| crystal | method | remark | result |
|---|---|---|---|
| the gas-phase reaction MgCp(SiH3) → MgCp + SiH3 | ωB97M(2)//PBE0-D3(BJ) | not checked against measurements | bond dissociation energy at 298 K (as an enthalpy) 249.5 kJ mol⁻¹ |
| the gas-phase reaction AsMe2(tBu) → AsMe2 + tBu | r2SCAN-D4//PBE0-D3(BJ) | - | bond dissociation energy at 298 K (as an enthalpy) 210.3 kJ mol⁻¹ |
| gas-phase reaction MoF5(OiPr) → MoF5 + OiPr | r2SCAN-D4//PBE0-D3(BJ) | not checked against measurements | bond dissociation energy at 298 K (as an enthalpy) 302.1 kJ mol⁻¹ |
| the gas-phase reaction Ta(OtBu)5 → Ta(OtBu)4 + OtBu | ωB97M(2)//PBE0-D3(BJ) | not checked against measurements | bond dissociation energy at 298 K (as an enthalpy) 427.5 kJ mol⁻¹ |
| the gas-phase reaction BF3(SMe2) → BF3 + Me2S | PBE0-D3(BJ) | this method missed its lab check | bond dissociation energy at 298 K (as an enthalpy) 46.3 kJ mol⁻¹; ΔrS(298 K, 1 bar) 150 J/(mol K) |
| the gas-phase reaction InH2Me → InHMe + H | ωB97M-V//PBE0-D3(BJ) | not checked against measurements | bond dissociation energy at 298 K (as an enthalpy) 302.2 kJ mol⁻¹; ΔG_rxn at 298 K and 1 bar 268 kJ mol⁻¹; ΔG_rxn at 500 K and 1 bar 243 kJ mol⁻¹; ΔG_rxn at 700 K and 1 bar 219 kJ mol⁻¹ |
| gas-phase reaction NbF5(AsH3) → NbF5 + AsH3 | r2SCAN-D4//PBE0-D3(BJ) | not checked against measurements | bond dissociation energy at 298 K (as an enthalpy) 33.2 kJ mol⁻¹ |
| gas-phase reaction AsCl2(OiPr) → AsCl2 + OiPr | PBE0-D3(BJ) | not checked against measurements | bond dissociation energy at 298 K (as an enthalpy) 301.9 kJ mol⁻¹; ΔrS(298 K, 1 bar) 190 J/(mol K) |